Crystal & Symmetry & Case & Method & Remark & Result \\
\hline
OH-terminated α-cristobalite SiO$_{2}$(101) with 4.9 single Si-OH groups per nm² & - & band of the symmetric C-H stretch of CH3 bonded to C (one mode per cell) at the reacting site after the step O-MoCl4* + BEt3 → O-MoEtCl3* + BEt2Cl (earlier: MoCl5 binds at O-H and loses Cl as HCl), 1.6 nm² surface cell & rev-vdW-DF2 & the product may have lower forms & mean bond length ⟨r⟩ of the stretching bonds 1.105 Å \\
bixbyite In2O3 & Ia-3 & Hf on In's site next to a vacancy of In, charge -1, spin 1/2, on the In site with 6 O at a mean 2.18 Å and the In site with 6 O at a mean 2.19 Å, about C1 symmetry, nucleus: O with 4 In at 2.14 to 2.27 Å, 2.67 Å from the atom with the most spin & r2SCAN on HSE06 geometries & this charge is never the stable one & eQV_zz/h at the ¹⁷O nucleus 1.72 MHz; site spin magnetisation (Voronoi-cell integration) 0.052 electrons \\
Cu3Al & Pmmn & free-standing 0.89 nm thick (001) film, with the a axis shorter than b, 8 atomic layers, both faces Al/Cu-terminated and cut 0.77 Å above the next Cu layer & PBEsol on rescaled r2SCAN geometries & - & DOS at E$_{F}$ 0.273 states/(eV atom) \\
Ca-Hf co-doped wurtzite Al$_{0.75}$Sc$_{0.25}$N with 8.33% Ca and 8.33% Hf on the cation sites & - & stress-free, one Al$_{28}$Sc$_{12}$Hf$_{4}$Ca$_{4}$N$_{48}$ SQS, homogeneous ferroelectric reversal along the path through the layered-hexagonal nonpolar reference & DFT-PBEsol & the same calculation in r2SCAN+rVV10 missed its lab check; real films switch at far lower fields & intrinsic coercive field for forward switching, from the steepest slope of the energy path 7.9 MV/cm; E$_{c}$,int from the path's maximum slope, backward direction 7.0 MV/cm \\